Simulation summary

rev-vdW-DF2 gives SiBrN(CH3)2 adsorbed on Si/Ti-terminated C54-TiSi2(131) (axes a < b < c) (remark: a pose with a barely broken bond is lower; some starts fell apart, so it may be short-lived) a Si–Br bond distance in the adsorbate of 2.53 angstrom.